Simulation summary

the Si2H6 adsorption complex on clean Rh(111) (coverage 1.01 per nm², reacted: split into Si2H2 (on Rh) and 4 × H (on Rh), 4 Si-H bonds opened) was studied in rev-vdW-DF2, where its shortest interfacial Si-Rh bond, adsorbate Si to substrate Rh equals 2.27 angstrom.
Within rev-vdW-DF2, SiH3CH3 on Si-terminated RhSi(011) (MnP prototype, axes b < a < c) is found to have a nearest-neighbour Si_ads–Rh_surf distance of 2.58 angstrom, a nearest-neighbour H_ads–Rh_surf distance of 1.69 angstrom, a d_C–H of the adsorbed species of 1.10 angstrom, a d_C–Si of the adsorbed species of 1.88 angstrom and a longest intra-adsorbate Si-H bond length of 1.69 angstrom.